| formula | theory | remark | solute segregation energy from the preferred site in bulk tungsten (negative for binding) [eV] |
|---|---|---|---|
| F diffusion along the Σ11 (332)[1-10] symmetric tilt grain boundary in bcc W | DFT-PBEsol | the same calculation in r2SCAN missed its lab check | -2.88 |